1. O-covered Ru(0001) prepared by dosing 1 L of O$_{2}$ at 300 K: kinetic Monte Carlo on the mean of r2SCAN and BEEF-vdW O adatom coverage 0.15 ML
2. O-covered Rh(111) prepared by dosing 300 L of O$_{2}$ at 600 K: kinetic Monte Carlo on r2SCAN (VASP) O adatom coverage 0.53 ML
3. O$_{ads}$ on Ir(111) covered with one monolayer of Pt and then dosed with 1000 L of O$_{2}$ at 450 K: kinetic Monte Carlo on r2SCAN (our DFT code) O adatom coverage 0.00 ML
4. O-covered W(110) prepared by dosing 4 L of O$_{2}$ at 200 K: kinetic Monte Carlo on PET-MAD (a learned potential) O adatom coverage 0.67 ML
5. oxygen on Zr(0001), after 1 L of O2 at 450 K: kinetic Monte Carlo on BEEF-vdW (VASP) O adatom coverage 0.21 ML
6. O$_{ads}$ on Pt(111) covered with one monolayer of Ru and then dosed with 24 L of O$_{2}$ at 350 K: kinetic Monte Carlo on the mean of r2SCAN and BEEF-vdW O adatom coverage 0.71 ML
7. oxygen on Pt(111), after 10 L of O2 at 450 K: kinetic Monte Carlo on PET-MAD (a learned potential) O adatom coverage 0.55 ML
8. O$_{ads}$ on Au(111) covered with one monolayer of Pd and then dosed with 1000 L of O$_{2}$ at 480 K: kinetic Monte Carlo on r2SCAN (our DFT code, hop ceiling: 10, lattice side: 15) O adatom coverage 0.25 ML